DFT results

CdCu2SiS4 (I-42m), (100) surface plane, 13.5 Å film | PET-MAD-S 1.6 (machine-learned potential) | surface energy γ 0.90 J/m^2
trigonal ZrLi2F6, (11-20) surface plane, 10.0 Å film | r2SCAN+D3(BJ)-ATM | surface energy γ 0.84 J/m^2
Ga2PdCaGe (I4mm), (100) surface plane, 6.2 Å film | r2SCAN+SOC (remark: doubtful: it includes the strain energy of another functional's geometry) | surface energy γ 0.98 J/m^2
Nb4NiAs (P4/mcc), (101) surface, 3.9 Å film | DFT (r2SCAN) | surface energy γ 1.95 J/m^2
Mg5STe4 (I-4m2), (100) surface, 6.7 Å film | optB86b-vdW (remark: doubtful: it includes the strain energy of another functional's geometry) | surface energy γ 0.51 J/m^2
Cs2PtF6 (P-3m1), (11-20) surface, 9.3 Å film | DFT-PBEsol | surface energy γ 0.30 J/m^2
Sc4BBi2 (I4/mmm), (001) surface plane, 7.5 Å film | SevenNet-l3i5 (machine-learned potential) | surface energy γ 0.50 J/m^2
MoWSi2C4 (P3m1), (11-20) surface plane, 7.7 Å film | DFT-PBEsol | surface energy γ 2.25 J/m^2
Al6AuLa2Ge4 (R-3m), (10-11) surface plane, 11.0 Å film | r2SCAN+SOC (remark: doubtful: it includes the strain energy of another functional's geometry) | surface energy γ 1.07 J/m^2
W5Ir4Ni (P4/mmm), (110) surface, 7.7 Å film | PET-OMat-S (machine-learned potential) | surface energy γ 3.15 J/m^2
Sr2PtIn6 (P-3m1), (10-10) surface, 22.8 Å film | hybrid DFT (HSE06) (remark: doubtful: it includes the strain energy of another functional's geometry) | surface energy γ 0.52 J/m^2
Rh2B (Pnma), (010) surface plane, 3.8 Å film | SG4 (remark: doubtful: it includes the strain energy of another functional's geometry) | surface energy γ 2.20 J/m^2
Ba5Ga2Bi5 (C2/m), (110) surface, 4.5 Å film | hybrid DFT (HSE06) (remark: doubtful: it includes the strain energy of another functional's geometry) | surface energy γ 0.50 J/m^2
Li3TaO4 (C2/m), (010) surface, 6.1 Å film | DFT-PBEsol | surface energy γ 1.19 J/m^2
La2YNi2B2N3 (I4/mmm), (100) surface, 3.6 Å film | hybrid DFT (HSE06) (remark: doubtful: it includes the strain energy of another functional's geometry) | surface energy γ 1.41 J/m^2
BaCaCdAsBi (Cmc21), (100) surface, 4.6 Å film | DFT-PBEsol | surface energy γ 0.64 J/m^2